silver palladium fluoride (Ag2PdF6) (space group P42/mnm, tetragonal)
functional: r2SCAN meta-GGA
frequency-pressure slope of the highest phonon mode: 3.1 cm-1/GPa
Gruneisen parameter of the highest phonon mode: 0.33
lowest mode Grüneisen constant from 50 cm-1 upwards: -0.65
bulk modulus B: 59 GPa

1T-cobalt ditelluride
functional: r2SCAN+rVV10
frequency-pressure slope of the highest phonon mode: 4.9 cm-1/GPa
Gruneisen parameter of the highest phonon mode: 1.02
lowest mode Grüneisen constant from 50 cm-1 upwards: 0.6
bulk modulus B: 47 GPa

Y4IrIn (space group F-43m)
functional: r2SCAN meta-GGA
frequency-pressure slope of the highest phonon mode: 4.2 cm-1/GPa
Gruneisen parameter of the highest phonon mode: 1.51
lowest mode Grüneisen constant from 50 cm-1 upwards: 0.1
bulk modulus B: 68 GPa

CPV3 (space group Cmcm, orthorhombic)
functional: r2SCAN meta-GGA
frequency-pressure slope of the highest phonon mode: 3.7 cm-1/GPa
Gruneisen parameter of the highest phonon mode: 1.14
lowest mode Grüneisen constant from 50 cm-1 upwards: 0.66
bulk modulus B: 233 GPa

Mg3BN3 (magnesium boron nitride) (space group P4/mmm, tetragonal)
functional: r2SCAN meta-GGA
frequency-pressure slope of the highest phonon mode: 5.9 cm-1/GPa
Gruneisen parameter of the highest phonon mode: 0.41
lowest mode Grüneisen constant from 50 cm-1 upwards: -0.2
bulk modulus B: 124 GPa

manganese iron germanide (Mn3Fe2Ge3) (space group P63/mcm, hexagonal)
functional: r2SCAN meta-GGA
frequency-pressure slope of the highest phonon mode: 5.7 cm-1/GPa
Gruneisen parameter of the highest phonon mode: 2.07
lowest mode Grüneisen constant from 50 cm-1 upwards: 0.91
bulk modulus B: 116 GPa

Mg2SnO4 (space group P4122)
functional: r2SCAN meta-GGA
frequency-pressure slope of the highest phonon mode: 4.8 cm-1/GPa
Gruneisen parameter of the highest phonon mode: 1.07
lowest mode Grüneisen constant from 50 cm-1 upwards: -0.4
bulk modulus B: 147 GPa

TaNbO5 (space group Pnma)
functional: r2SCAN meta-GGA
frequency-pressure slope of the highest phonon mode: 9.2 cm-1/GPa
Gruneisen parameter of the highest phonon mode: 0.99
lowest mode Grüneisen constant from 50 cm-1 upwards: -26.0
bulk modulus B: 110 GPa

Ge3O8Sn (space group Immm, orthorhombic)
functional: r2SCAN meta-GGA
frequency-pressure slope of the highest phonon mode: 5.7 cm-1/GPa
Gruneisen parameter of the highest phonon mode: 1.52
lowest mode Grüneisen constant from 50 cm-1 upwards: -3.5
bulk modulus B: 228 GPa

cadmium zinc telluride (Cd4ZnTe5) (space group R3m, rhombohedral)
functional: r2SCAN+rVV10
frequency-pressure slope of the highest phonon mode: 5.1 cm-1/GPa
Gruneisen parameter of the highest phonon mode: 1.20
lowest mode Grüneisen constant from 50 cm-1 upwards: 0.8
bulk modulus B: 44 GPa

galena (PbS) (space group Fm-3m)
functional: r2SCAN+rVV10
frequency-pressure slope of the highest phonon mode: 13.7 cm-1/GPa
Gruneisen parameter of the highest phonon mode: 13.7
lowest mode Grüneisen constant from 50 cm-1 upwards: 13.7
bulk modulus B: 61 GPa
expt.: bulk modulus = 52.9 GPa

monoclinic titanium monoxide (space group C2/m, monoclinic)
functional: r2SCAN+U
frequency-pressure slope of the highest phonon mode: 6.7 cm-1/GPa
Gruneisen parameter of the highest phonon mode: 2.07
lowest mode Grüneisen constant from 50 cm-1 upwards: -0.19
bulk modulus B: 178 GPa

Fe7Co (space group P4/mmm)
functional: r2SCAN meta-GGA
frequency-pressure slope of the highest phonon mode: 3.4 cm-1/GPa
Gruneisen parameter of the highest phonon mode: 1.99
lowest mode Grüneisen constant from 50 cm-1 upwards: 1.21
bulk modulus B: 180 GPa

beryllium cadmium tin phosphide (BeCdSn2P4) (space group I-4, tetragonal)
functional: r2SCAN meta-GGA
frequency-pressure slope of the highest phonon mode: 14.1 cm-1/GPa
Gruneisen parameter of the highest phonon mode: 1.95
lowest mode Grüneisen constant from 50 cm-1 upwards: -0.8
bulk modulus B: 72 GPa

strontium scandium oxide (Sr3Sc4O9) (space group R3, rhombohedral)
functional: r2SCAN meta-GGA
frequency-pressure slope of the highest phonon mode: 7.2 cm-1/GPa
Gruneisen parameter of the highest phonon mode: 1.32
lowest mode Grüneisen constant from 50 cm-1 upwards: 0.49
bulk modulus B: 133 GPa

zinc indium tin phosphide (ZnIn2SnP4) (space group I-42m, tetragonal)
functional: r2SCAN meta-GGA
frequency-pressure slope of the highest phonon mode: 6.2 cm-1/GPa
Gruneisen parameter of the highest phonon mode: 1.23
lowest mode Grüneisen constant from 50 cm-1 upwards: -1.1
bulk modulus B: 71 GPa